Calculations on Co(CO)3(NO)* → Co(CO)2(NO)* + CO* on Cl-precovered, Si-terminated CoSi2(111) (8.1 Cl/nm²) (cell cross-section 1.12 nm^2) with rev-vdW-DF2 (remark: the surface itself rearranges) yield a transition-state Co–C bond length for the bond being broken of 3.03 angstrom, an imaginary frequency of the transition state (magnitude, rigid slab) of 78 cm⁻¹, a Q_ads^TS (Bader, net) of 0.14 e and a ZPE(TS) − ZPE(reactant state) of -0.09 eV.

Calculations on the reaction Co(CH2CHCH2)(CO)3* → Co(CO)3* + CH2CHCH2* on Co/Si-terminated CoSi(100) precovered with 14.1 Si per nm² (1.56 nm² cell) with rev-vdW-DF2 (remark: the barrier may be far too high, as the path may not begin at the reactant's lowest pose; the surface itself rearranges; DFT didn't follow the whole path) yield a transition-state Co–C bond length for the bond being broken of 2.11 angstrom, an imaginary frequency of the transition state (magnitude, rigid slab) of 86 cm⁻¹, a Q_ads^TS (Bader, net) of -0.03 e and a ZPE(TS) − ZPE(reactant state) of -0.05 eV.